{"formula": "In-Zn-O in the amorphous phase (In:Zn at. ratio 1:5)", "case": "Zn atom (with a share of the trapped electrons; neighbours O at 1.97, 1.99 and 2.07 Å; nearest metal Zn at 2.51 Å; 1.59 Å from the defect) at an O vacancy (charge 0; the missing O was bonded to 4 Zn; nearest metals Zn at 1.6 Å, Zn at 1.8 Å, Zn at 1.8 Å, Zn at 2.2 Å and Zn at 2.7 Å)", "xc": "r2SCAN ΔSCF", "remark": "not checked against measurements; a learned potential made the glass; it may ionize in a larger cell", "core-level Zn 2p binding-energy shift (relative to its element's mean in the defect-free film) [eV]": 0.09}
{"formula": "Ga-Zn-O in the amorphous phase (Ga:Zn at. ratio 1:2)", "case": "Zn atom (neighbours O at 1.85, 1.85 and 1.91 Å; nearest metal Zn at 2.96 Å; 2.18 Å from the defect) at an O vacancy (charge +2; the missing O was bonded to 1 Ga and 2 Zn; nearest metals Zn at 1.8 Å, Ga at 1.9 Å, Zn at 2.2 Å, Ga at 3.1 Å and Zn at 3.4 Å)", "xc": "r2SCAN ΔSCF", "remark": "not checked against measurements; a learned potential made the glass; includes a lasting rearrangement of the glass; without the cell's charged background, about 0.2 eV higher per unit of positive charge", "core-level Zn 2p binding-energy shift (relative to its element's mean in the defect-free film) [eV]": 0.95}
{"formula": "amorphous phase of In-Ga-Zn-O with 1:1:2 cation stoichiometry", "case": "metal with a share of the trapped electrons at an O vacancy holding one H (charge -1; with two electrons trapped on metals)", "xc": "LAK ΔSCF on r2SCAN geometries", "remark": "not checked against measurements; a learned potential made the glass; without the cell's charged background, about 0.2 eV higher per unit of positive charge; most sites may ionize in a larger cell; some sites include a lasting rearrangement of the glass; most sites are probably less stable than at charge +1", "core-level Zn 2p binding-energy shift (relative to its element's mean in the defect-free film, mean over 14 sites where that is Zn) [eV]": -0.07, "core-level Zn 2p binding-energy shift (relative to its element's mean in the defect-free film, lowest of 14 sites where that is Zn) [eV]": -0.48, "core-level Zn 2p binding-energy shift (relative to its element's mean in the defect-free film, highest of 14 sites where that is Zn) [eV]": 0.61}
{"formula": "amorphous In-Zn oxide (In:Zn = 2:1)", "case": "Zn atom (with a share of the trapped electrons; neighbours O at 1.92, 2.00 and 2.02 Å; nearest metal Zn at 2.41 Å; 1.82 Å from the defect) at an O vacancy with one H 3.7 Å away (charge -1; as H on metal; the missing O was bonded to 1 In and 2 Zn; the metals nearest to the vacant site are Zn at 1.7 Å, In at 1.8 Å, Zn at 1.8 Å, Zn at 3.0 Å and In at 3.4 Å)", "xc": "HSE06 ΔSCF on r2SCAN geometries", "remark": "not checked against measurements; a learned potential made the glass; it may ionize in a larger cell; metals trap two of the electrons, and in HSE06 such forms are almost never as stable as charge +1; without the cell's charged background, about 0.2 eV higher per unit of positive charge", "core-level Zn 2p binding-energy shift (relative to its element's mean in the defect-free film) [eV]": -0.53}